With DFT (r2SCAN), we obtain for the point defect F<sub>N</sub> (next to 2 Ta, 3 Ti and 1 Zr) in TaTi<sub>2</sub>ZrN<sub>4</sub> in P2/m (1 out of 16) a length of lattice vector a of 5.371 Å, a b-axis length of 3.108 Å, a c-axis lattice parameter of 5.375 Å, an average nearest-neighbor distance at the 6-coordinate dopant site of 2.429 Å and a ΔV/V (per-atom volumes) of 1.685 %. Calculations on a (110) slab of Al<sub>5</sub>Cu<sub>3</sub>NiCo in P4mm (d<sub>slab</sub> = 6.2 Å) with DFT (LDA) (remark: doubtful) yield a density of states within about 0.2 eV of the Fermi energy of 0.443 states/eV per atom. Calculations on a (110) slab of AuPdSc<sub>2</sub> in P4/mmm (d<sub>slab</sub> = 9.4 Å) with DFT (r2SCAN) yield an average nearest-neighbour interatomic distance of 2.768 Å, a slab thickness d between the centres of the outermost atoms of 7.115 Å and a minimum atomic pair distance r<sub>min</sub> of 2.665 Å. Calculations on a (11-20) slab of SnZnIrSr in R3m (d<sub>slab</sub> = 4.4 Å) with hybrid DFT (HSE06) (remark: doubtful: it includes the strain energy of another functional's geometry) yield a specific surface energy of 0.84 J/m^2. With DFT (r2SCAN), we obtain for the point defect Ni<sub>Ru</sub> (site 1 of 2) in Ru<sub>2</sub>TaTi in Cmmm (1 out of 12) a density of states within about 0.4 eV of the Fermi energy of 0.683 states/eV per atom. Calculations on a (100) slab of BiAgRb<sub>2</sub>Cl<sub>6</sub> in I4/m (d<sub>slab</sub> = 11.0 Å) with DFT (r2SCAN) yield an electron affinity of 3.80 eV. Calculations on a (11-20) slab of Ga<sub>2</sub>In<sub>3</sub>PSb<sub>4</sub> in R3m (d<sub>slab</sub> = 8.8 Å) with DFT (r2SCAN) yield an average nearest-neighbour interatomic distance of 2.641 Å, a slab thickness d between the centres of the outermost atoms of 7.744 Å and a minimum atomic pair distance r<sub>min</sub> of 2.380 Å. With DFT (LDA), we obtain for Ga<sub>12</sub>Ni<sub>3</sub>Fe in Amm2 (remark: doubtful: it includes the strain energy of another functional's geometry) an excess enthalpy over a mechanical mixture of P42/mnm NiGa<sub>3</sub> and P42/mnm FeGa<sub>3</sub> of -7.764 meV per atom. With DFT (r2SCAN), we obtain for the point defect Te<sub>S</sub> (site 2 of 3) in V<sub>5</sub>S<sub>8</sub> in C2/m (1 out of 16) (remark: doubtful) a length of lattice vector a of 11.45 Å, a b-axis length of 6.735 Å, a c-axis lattice parameter of 8.154 Å, an average nearest-neighbor distance at the 3-coordinate dopant site of 2.673 Å and a ΔV/V (per-atom volumes) of 3.848 %. With DFT-PBEsol, we obtain for a (100) slab of Zn<sub>4</sub>PdPt in C2/m (d<sub>slab</sub> = 12.2 Å) a calculated electronic band gap of 0.00 eV. With PET-MAD-S 1.6 (machine-learned potential), we obtain for a (11-20) slab of InNaSe<sub>2</sub> in R-3m (d<sub>slab</sub> = 7.9 Å) a specific surface energy of 0.36 J/m^2. Calculations on the point defect Mn<sub>Zr</sub> in ZrTe in P-6m2 (1 out of 18) with DFT-PBEsol yield a substitutional energy of 2.80 eV. With DFT (r2SCAN), we obtain for a (001) slab of Ni<sub>4</sub>Cr in I4/m (d<sub>slab</sub> = 5.2 Å) a net magnetic moment μ of 1.00 Bohr magnetons per atom. With rev-vdW-DF2, we obtain for Re<sub>2</sub>Mo<sub>2</sub>S<sub>7</sub>Se in Pm a density of states within about 0.4 eV of the Fermi energy of 0.420 states/eV per atom. With DFT (r2SCAN), we obtain for Sn<sub>4</sub>CaSe<sub>5</sub> in Immm a length of lattice vector a of 4.254 Å, a b-axis length of 6.011 Å and a c-axis lattice parameter of 21.32 Å. With DFT (r2SCAN), we obtain for RbCsSe<sub>6</sub> in P1 a volume of 35.0 Å³/atom. Calculations on the point defect V<sub>Sb</sub><sup>0</sup> (site 2 of 4) in Ga<sub>5</sub>InSb<sub>6</sub> in R3 (24-atom host supercell, chemical potentials taken from the elemental phases) with hybrid DFT (HSE06) (remark: doubtful: it includes the strain energy of another functional's geometry) yield an E<sub>form</sub> of 3.54 eV. With DFT-PBEsol, we obtain for PtIrCaSi<sub>2</sub> in P4/nmm an incompressibility of 154 GPa. Calculations on NbHf<sub>2</sub>TiO<sub>8</sub> in Cmmm with DFT (r2SCAN) yield a length of lattice vector a of 6.700 Å, a b-axis length of 6.784 Å and a c-axis lattice parameter of 6.322 Å. With SCAN+rVV10, we obtain for the point defect V<sub>Cs</sub><sup>0</sup> in GaCsSe<sub>2</sub> in C2 (supercell of 32 atoms) a cell spin magnetic moment of 1.003 Bohr magnetons and a largest single-site spin moment (m<sub>max</sub>) of 0.091 Bohr magnetons. With r2SCAN+SOC, we obtain for Ta<sub>4</sub>GeSi in P4/mcc a density of states within about 0.4 eV of the Fermi energy of 0.491 states/eV per atom. With r2SCAN-L, we obtain for Hg<sub>3</sub>Sr in P6<sub>3</sub>/mmc a density of states within about 0.4 eV of the Fermi energy of 0.546 states/eV per atom. Calculations on the point defect V<sub>Hf</sub><sup>0</sup> in a sheet of SnHf<sub>2</sub>S<sub>6</sub> (supercell of 36 atoms) with DFT (r2SCAN) yield an electron affinity of 5.61 eV. With DFT (r2SCAN), we obtain for Sc<sub>2</sub>CF<sub>2</sub> MXene an incompressibility of 70 GPa. Calculations on the point defect Sb<sub>S</sub> in SnPbLi<sub>2</sub>S<sub>2</sub>Se<sub>2</sub> in C2 (1 out of 8) with HSE12 yield a calculated largest energy gap near the Fermi level of 1.058 eV, a calculated energy of the lowest unoccupied state relative to the highest occupied state of 1.058 eV, a cell spin magnetic moment of 1 Bohr magnetons and a largest single-site spin moment (m<sub>max</sub>) of 0.499 Bohr magnetons. With DFT-PBEsol, we obtain for the (110) surface of V3W in Fm-3m (4.3 Å film) an E<sub>vac</sub> − E<sub>F</sub> of 4.75 eV. Calculations on TiW2Al9 in Fmmm with PET-OMAD-S (machine-learned potential) yield a volume of 15.0 Å³/atom. Calculations on the point defect Cu<sub>i</sub><sup>0</sup> in GaSnNaF<sub>6</sub> in P312 (27-atom host supercell, chemical potentials taken from the elemental phases) with DFT-PBEsol yield an E<sub>form</sub> of 3.16 eV. Calculations on a neutral Se vacancy in CaFeOSe in P21 (32-atom cell) with rev-vdW-DF2+U yield a cell spin magnetic moment of 0.000 Bohr magnetons and a largest single-site spin moment (m<sub>max</sub>) of 3.589 Bohr magnetons. Calculations on a (100) slab of SnHgCs<sub>2</sub>Te<sub>4</sub> in I-42m (d<sub>slab</sub> = 9.0 Å) with HISS yield a calculated direct band gap of 2.288 eV. With DFT (r2SCAN), we obtain for a neutral O interstitial in Ba3CaTe4 in Cmmm (32-atom cell, from the pure elements) an E<sub>form</sub> of -1.33 eV. Calculations on a neutral Ti vacancy in TiV2Ir in P42/mmc (32-atom cell, from the pure elements) with N12 (remark: doubtful: it includes the strain energy of another functional's geometry) yield an E<sub>form</sub> of 2.55 eV.